Computed values

Calculations on Sn4Cu3Au4Pd [C2/m, No. 12] (-0.8% uniaxial strain along [010]) with DFT-PBE yield an atomic volume of 18.9 Å^3/atom.
With DFT-PBEsol, we obtain for Al2SbP [R3m] (Pm order with 50% unlike pairs) an atomic volume of 24.6 Å^3/atom.
Calculations on ordered TaAs0.5P0.5 [P-6m2, No. 187] with DFT-PBE yield an atomic volume of 16.7 Å^3/atom.
With AM05, we obtain for Mn3Ge [Pm-3m, No. 221] an atomic volume of 11.6 Å^3/atom.